DFT results

* Nb4P2S21 [C2]: r2SCAN+rVV10 DOS effective mass m*_DOS (holes) 4.9 m_0, effective valence band density of states (300 K) 2.8e+20 per cm³, energy spacing of the two uppermost valence bands 0.01 eV
* RhTeI [C2/m]: r2SCAN+rVV10 DOS effective mass m*_DOS (holes) 3.3 m_0, effective valence band density of states (300 K) 1.5e+20 per cm³, energy spacing of the two uppermost valence bands 0.08 eV
* GdScCl6 [C2]: r2SCAN+rVV10 DOS effective mass m*_DOS (holes) 1.8 m_0, effective valence band density of states (300 K) 6.3e+19 per cm³, energy offset ΔE to the next same-spin valence band 0.14 eV, depth of the opposite-spin valence-band top below the VBM 0.12 eV
* GeAs2 [Pbam]: r2SCAN+rVV10 DOS effective mass m*_DOS (holes) 0.83 m_0, effective valence band density of states (300 K) 1.9e+19 per cm³, energy spacing of the two uppermost valence bands 0.00 eV
* AlBS3 [Cmc21]: r2SCAN+rVV10 DOS effective mass m*_DOS (holes) 3.5 m_0, effective valence band density of states (300 K) 1.6e+20 per cm³, energy spacing of the two uppermost valence bands 0.15 eV
* LaVSe4 [P-1]: r2SCAN+rVV10 DOS effective mass m*_DOS (holes) 2.2 m_0, effective valence band density of states (300 K) 7.9e+19 per cm³, energy spacing of the two uppermost valence bands 0.12 eV
* C8H20I4N2O2Pb [C2/c]: r2SCAN+rVV10 DOS effective mass m*_DOS (holes) 0.82 m_0, effective valence band density of states (300 K) 1.8e+19 per cm³, energy spacing of the two uppermost valence bands 0.00 eV
* TlHgBr3 [P21/m]: r2SCAN+rVV10 DOS effective mass m*_DOS (holes) 1.6 m_0, effective valence band density of states (300 K) 5.3e+19 per cm³, energy spacing of the two uppermost valence bands 0.00 eV
* C3H6NNaO4 [P21/c]: r2SCAN+rVV10 DOS effective mass m*_DOS (holes) 6.5 m_0, effective valence band density of states (300 K) 4.1e+20 per cm³, energy spacing of the two uppermost valence bands 0.00 eV
* C5H5AgClN3O3 [P21212]: r2SCAN+rVV10 DOS effective mass m*_DOS (holes) 13 m_0, effective valence band density of states (300 K) 1.2e+21 per cm³, energy spacing of the two uppermost valence bands 0.00 eV
* Cd2SnBr6 [C2/m]: r2SCAN+rVV10 DOS effective mass m*_DOS (holes) 3.7 m_0, effective valence band density of states (300 K) 1.8e+20 per cm³, energy spacing of the two uppermost valence bands 1.16 eV
* CuSH [P21]: r2SCAN+rVV10 DOS effective mass m*_DOS (holes) 1.9 m_0, effective valence band density of states (300 K) 6.7e+19 per cm³, energy spacing of the two uppermost valence bands 0.71 eV
* NaMn5Br12 [C2/m]: r2SCAN+U+rVV10 DOS effective mass m*_DOS (holes) 11 m_0, effective valence band density of states (300 K) 9.2e+20 per cm³, energy offset ΔE to the next same-spin valence band 0.08 eV
* Y3ScO4Br4 [Amm2]: r2SCAN+rVV10 DOS effective mass m*_DOS (holes) 1.9 m_0, effective valence band density of states (300 K) 6.7e+19 per cm³, energy spacing of the two uppermost valence bands 0.03 eV
* AgAuBr2 [C2/m]: r2SCAN+rVV10 DOS effective mass m*_DOS (holes) 1.1 m_0, effective valence band density of states (300 K) 2.7e+19 per cm³, energy spacing of the two uppermost valence bands 0.26 eV
* PbV2O6 [C2/m]: r2SCAN+rVV10 DOS effective mass m*_DOS (holes) 8.8 m_0, effective valence band density of states (300 K) 6.5e+20 per cm³, energy spacing of the two uppermost valence bands 0.03 eV
* C6H4Cl2CuN2S [P21/m]: r2SCAN+rVV10 DOS effective mass m*_DOS (holes) 5.3 m_0, effective valence band density of states (300 K) 3.1e+20 per cm³, energy offset ΔE to the next same-spin valence band 0.01 eV
* AuAsSe [P21/c]: r2SCAN+rVV10 DOS effective mass m*_DOS (holes) 1.1 m_0, effective valence band density of states (300 K) 2.9e+19 per cm³, energy spacing of the two uppermost valence bands 0.05 eV
* HfSe2S [P21/m]: r2SCAN+rVV10 DOS effective mass m*_DOS (holes) 2.8 m_0, effective valence band density of states (300 K) 1.2e+20 per cm³, energy spacing of the two uppermost valence bands 0.02 eV
* CdSbAt [P21/m]: r2SCAN+rVV10 DOS effective mass m*_DOS (holes) 1.2 m_0, effective valence band density of states (300 K) 3.3e+19 per cm³, energy spacing of the two uppermost valence bands 0.70 eV
* PtAu2F6 [P21/c]: r2SCAN+rVV10 DOS effective mass m*_DOS (holes) 4.6 m_0, effective valence band density of states (300 K) 2.5e+20 per cm³, energy spacing of the two uppermost valence bands 0.00 eV
* Mn2(TeO3)Br2 [P21/m]: r2SCAN+U+rVV10 DOS effective mass m*_DOS (holes) 6.4 m_0, effective valence band density of states (300 K) 4.1e+20 per cm³, energy offset ΔE to the next same-spin valence band 0.00 eV
* HfSnTe4 [Cmc21]: r2SCAN+rVV10 DOS effective mass m*_DOS (holes) 0.62 m_0, effective valence band density of states (300 K) 1.2e+19 per cm³, energy spacing of the two uppermost valence bands 0.41 eV
* RbCl5 [Cm]: r2SCAN+rVV10 DOS effective mass m*_DOS (holes) 2.9 m_0, effective valence band density of states (300 K) 1.2e+20 per cm³, energy spacing of the two uppermost valence bands 0.31 eV